Q: What does rev-vdW-DF2//r2SCAN+rVV10 give for the reaction Hf(NMe2)* + F* + Ga(NMe2)3(g) → Hf(NMe2)2* + GaF(NMe2)2(g) at a top Hf atom (originally bonded to 6 F) on HfF<sub>4</sub>(-111) surface (1.78 nm² cell) (remark: not checked against measurements; a state may be metastable)?
A: The reaction energy of ligand uptake is 0.22 eV.

Task: estimate the rev-vdW-DF2//r2SCAN+rVV10 result for the reaction AlBr* + F* + SiBr4(g) → AlBr2* + SiFBr3(g) at a top Al atom (originally bonded to 6 F) on α-AlF<sub>3</sub>(01-12), six-coordinated site (1.92 nm² cell) (remark: not checked against measurements; a state may be metastable).
Answer: reaction energy of ligand uptake 0.42 eV

Task: estimate the ωB97M-V//r2SCAN+rVV10 result for the reaction Ni* + THF(g) → Ni(THF)* at the added Ni atom (originally bonded to 4 Cl) on NiCl<sub>2</sub>(10-14) with one added NiCl<sub>2</sub> unit (1.44 nm² cell) (remark: not checked against measurements).
Answer: reaction energy of ligand uptake -1.52 eV

Task: estimate the ωB97M-V//r2SCAN+rVV10 result for the reaction Sr(HCOO)* + F* + HCOOH(g) → Sr(HCOO)2* + HF(g) at a top Sr atom (originally bonded to 7 F) on SrF<sub>2</sub>(111) surface (1.29 nm² cell) (remark: not checked against measurements).
Answer: reaction energy of ligand uptake 0.11 eV

Q: What does ωB97M-V//r2SCAN+rVV10 give for the reaction Hf(acac)* + F* + Sn(acac)2(g) → Hf(acac)2* + SnF(acac)(g) at a top Hf atom (originally bonded to 6 F) on amorphous-state HfOF<sub>2</sub> (1.39 nm² cell) (remark: not checked against measurements; a state may be metastable; one site of one small amorphous model)?
A: The reaction energy of ligand uptake is -0.65 eV.

Q: What does r2SCAN+rVV10 give for the reaction SnH* + F* + H2(g) → SnH2* + HF(g) at a top Sn atom (originally bonded to 6 F) on SnF<sub>4</sub>(001) surface (1.65 nm² cell) (remark: not checked against measurements; a state may be metastable)?
A: The reaction energy of ligand uptake is 0.57 eV.

Q: What does rev-vdW-DF2//r2SCAN+rVV10 give for the reaction Zr* + THF(g) → Zr(THF)* at the added Zr atom (originally bonded to 6 F) on β-ZrF<sub>4</sub>(100) plus one ZrF<sub>4</sub> formula unit (1.54 nm² cell) (remark: not checked against measurements)?
A: The reaction energy of ligand uptake is -1.35 eV.

Task: estimate the RPBE//r2SCAN+rVV10 result for the reaction Zr(SCH3)2* + F* + CH3SH(g) → Zr(SCH3)3* + HF(g) at a top Zr atom (originally bonded to 6 F; already out on the surface, 6.4 Å from its lattice site) on fluorinated monoclinic ZrO<sub>2</sub>(-111) surface at a F coverage of 18.0 nm⁻² (in a rebuilt form of the surface, 1.33 nm² cell) (remark: not checked against measurements; a state may be metastable; includes a rearrangement of the surface; the surface has many rebuilt forms, and lower ones may exist; the surface is metastable, as it has a lower form).
Answer: reaction energy of ligand uptake 1.09 eV

Task: estimate the r2SCAN+rVV10 result for the reaction Al* + F* + HCOOH(g) → Al(HCOO)* + HF(g) at a top Al atom (originally bonded to 3 N and 3 F) on AlN(0001) with F at three quarters of a monolayer relative to the top Al layer (1.33 nm² cell) (remark: not checked against measurements; the polar slab has an unscreened field).
Answer: reaction energy of ligand uptake -1.58 eV

Task: estimate the RPBE//r2SCAN+rVV10 result for the reaction InI2* + F* + HI(g) → InI3* + HF(g) at a top In atom (originally bonded to 3 O and 3 F) on F-covered bixbyite In<sub>2</sub>O<sub>3</sub>(111) with 3.4 F atoms per nm² (1.78 nm² cell) (remark: not checked against measurements; a state may be metastable).
Answer: reaction energy of ligand uptake -0.03 eV

Task: estimate the HSE06-D3(BJ)//r2SCAN+rVV10 result for the reaction Cr(acac)2* + F* + Hacac(g) → Cr(acac)3* + HF(g) at a top Cr atom (originally bonded to 5 F) on CrF<sub>3</sub>(01-12) slab at its fivefold-coordinated site (1.27 nm² cell) (remark: not checked against measurements; a state may be metastable; crowded by its periodic images).
Answer: reaction energy of ligand uptake 1.73 eV

Q: What does r2SCAN+rVV10 give for the reaction Cu(NMe3)* + NMe3(g) → Cu(NMe3)2* at a top Cu atom (originally bonded to 3 Cl) on CuCl(110) surface (1.60 nm² cell) (remark: not checked against measurements; the whole slab distorted, so it may not be the real surface)?
A: The reaction energy of ligand uptake is -0.72 eV.

Task: estimate the ωB97M-V//r2SCAN+rVV10 result for the reaction Ti(OiPr)3* + iPrOH(g) → Ti(OiPr)4* + H* (on O) at a top Ti atom (originally bonded to 5 O) on bare rutile TiO2(110) (1.15 nm² cell) (remark: not checked against measurements; a state may be metastable; crowded by its periodic images; sensitive to the slab's thickness).
Answer: reaction energy of ligand uptake -0.46 eV

Q: What does RPBE//r2SCAN+rVV10 give for the reaction Ga(dmae)2* + F* + Hdmae(g) → Ga(dmae)3* + HF(g) (dmae = 2-dimethylaminoethoxide) at a top Ga atom (originally bonded to 5 F) on GaF<sub>3</sub>(01-12) slab at its fivefold-coordinated site (2.01 nm² cell) (remark: not checked against measurements; a state may be metastable)?
A: The reaction energy of ligand uptake is 0.67 eV.

Q: What does RPBE//r2SCAN+rVV10 give for the reaction YCl3(N2H4)* + N2H4(g) → YCl3(N2H4)2* at a top Y atom (originally bonded to 5 O) on clean Y<sub>2</sub>O<sub>3</sub>(111) surface of the bixbyite phase (1.94 nm² cell) (remark: not checked against measurements; a state may be metastable)?
A: The reaction energy of ligand uptake is -0.53 eV.

Q: What does HSE06-D3(BJ)//r2SCAN+rVV10 give for the reaction Zn(OCH3)* + F* + CH3OH(g) → Zn(OCH3)2* + HF(g) at the added Zn atom (originally bonded to 5 F) on ZnF<sub>2</sub>(110) with one added ZnF<sub>2</sub> unit (1.65 nm² cell) (remark: not checked against measurements)?
A: The reaction energy of ligand uptake is 0.15 eV.